## AuGaTe2 (Pna2_1, orthorhombic)
r2SCAN+rVV10 results
nearest neighbours (Ga–Te): 2.62 Å
nearest neighbours (Au–Te): 2.68 Å

## Tl2CaCl4 (Pbca, orthorhombic)
r2SCAN+rVV10 results
electrons per atom (filled shells, Tl 6s): 2.0
band centre from the valence band top (filled shells, Tl 6s): -2.86 eV
electrons per atom (filled shells, Tl 6p): 0.7
electrons per atom (filled shells, Cl 3p): 5.6
band centre from the valence band top (filled shells, Cl 3p): -1.64 eV

## CaRhPd2Ga4 (R-3m, rhombohedral)
r²SCAN results
resistivity times mean free path along worst axis: 26.5 ×10⁻¹⁶ Ω m²

## AuTe2Br (Cm, monoclinic)
r2SCAN+rVV10 results
electrons per atom (filled shells, Br 4p): 5.5
band centre from the Fermi level (filled shells, Br 4p): -2.62 eV

## WMn2B4 (Immm, orthorhombic)
r²SCAN results
calculated band gap: 0.00 eV

## Ca5Al2Sb6 (Pbam)
r2SCAN+rVV10 results
elastic constant (C44): 26.2 GPa
elastic constant (C55): 21.7 GPa
elastic constant (C66): 31.7 GPa

## Cs2CdCl3F (Immm, orthorhombic)
r2SCAN+rVV10 results
hole mass (along b): 0.96 m_e
hole mass (along c): 17 m_e
hole mass (along a): 24 m_e

## C14H10Au2CuN6 (P2_1/c, monoclinic)
r2SCAN+rVV10 results
density: 2.97 g/cm³

## C4H6N4O2 (Cmcm, orthorhombic)
r2SCAN+rVV10 shifted to the HSE06 gap results
refractive index at long wavelengths: 1.65
electronic permittivity: 2.72
refractive index at 589 nm: 1.67
birefringence at long wavelengths: 0.183
birefringence at 589 nm: 0.192
Abbe number: 55

## CsKMoF6 (P-31c, trigonal)
r2SCAN+U results
field gradient Vzz (Cs): -0.36 ×10²¹ V/m²
field gradient's asymmetry (Cs): 0.00
quadrupole coupling size (Cs): 0.029 MHz
highest NQR line (Cs): 0.006 MHz
field gradient Vzz (K): 1.93 ×10²¹ V/m²
field gradient's asymmetry (K): 0.00

## Mg2InSn2 (P4/mbm, tetragonal)
r²SCAN results
energy of formation: -0.02 eV per atom

## beta-barium tetraborate
r²SCAN results
electrons per atom (filled shells, Ba 5p): 5.9
band centre from the valence band top (filled shells, Ba 5p): -10.01 eV
electrons per atom (filled shells, B 2p): 1.1
band centre from the valence band top (filled shells, B 2p): -6.01 eV
electrons per atom (filled shells, O 2p): 5.0
band centre from the valence band top (filled shells, O 2p): -3.45 eV

## TaNb14Zn (P4/mmm, tetragonal)
r²SCAN results
absorption of a small sphere in water (400 to 700 nm): 14 μm²/μm³
absorption of a small sphere in water (700 to 1350 nm): 3.0 μm²/μm³

## Sc4ZrRh (P4/mmm, tetragonal)
r²SCAN results
field gradient Vzz (Zr): 2.83 ×10²¹ V/m²
field gradient's asymmetry (Zr): 0.00
quadrupole coupling size (Zr): 12.0 MHz
highest NQR line (Zr): 3.61 MHz
field gradient Vzz (Rh): -0.90 ×10²¹ V/m²
field gradient's asymmetry (Rh): 0.00

## Tl2NbI4Br2 (C2/m)
r2SCAN+rVV10 results
energy above hull: 5 meV/atom
cohesive energy: 3.03 eV/atom
density: 6.10 g/cm³
formation energy with spin-orbit coupling: -0.733 eV/atom

## ordered TaW0.25Mo0.75 (Pmmm, orthorhombic)
r²SCAN results
elastic constant (C11): 385 GPa
elastic constant (C12): 172 GPa
elastic constant (C13): 172 GPa
elastic constant (C22): 344 GPa
elastic constant (C23): 216 GPa
elastic constant (C33): 345 GPa

## Hf5Rh2In4 (Pbam, orthorhombic)
r²SCAN results
interband ε2 (3 eV): 16
interband ε2 (5 eV): 11

## EuReN3 (C2/c, monoclinic)
r²SCAN results
net moment: 0.00 μB per atom

## Ba4As (Cm, monoclinic)
r2SCAN+rVV10 results
electrons per atom (filled shells, Ba 5p): 6.0
band centre from the Fermi level (filled shells, Ba 5p): -14.59 eV
electrons per atom (filled shells, As 4s): 1.9
band centre from the Fermi level (filled shells, As 4s): -10.09 eV
electrons per atom (filled shells, As 4p): 5.0
band centre from the Fermi level (filled shells, As 4p): -2.24 eV

## VCoNiRh (Pmmm, orthorhombic)
r²SCAN results
interband ε2 (3 eV): 24
interband ε2 (5 eV): 6.9

## K2LiBe2F7 (P-42_1m, tetragonal)
r²SCAN results
field gradient Vzz (K): 1.19 ×10²¹ V/m²
field gradient's asymmetry (K): 0.38
quadrupole coupling size (K): 1.73 MHz
highest NQR line (K): 0.885 MHz
field gradient Vzz (Li): 0.15 ×10²¹ V/m²
field gradient's asymmetry (Li): 0.00

## KYCuBr5 (C2/c)
r2SCAN+rVV10 shifted to the HSE06 gap results
onset of direct absorption at 1 per μm: 3.72 eV
calculated onset above band gap: 0.08 eV
onset of direct absorption at 10 per μm: 4.10 eV
direct absorption at 589 nm: 0.00 per μm
efficiency of an ideal solar cell 0.5 μm thick by direct absorption: 0.5 %

## TiNi6In (P-6m2)
r²SCAN results
volume: 12.0 Å³ per atom

## Tl2UBr8 (C2/m, monoclinic)
r2SCAN+rVV10 results
net moment: 0.00 μB per atom